Simulation summary

According to vdW-DF2, EtI adsorbed on bare Cu(111) (undissociated, 1.14 molecules/nm²) has a min. d(I–Cu), adsorbate I to surface Cu of 3.10 Å.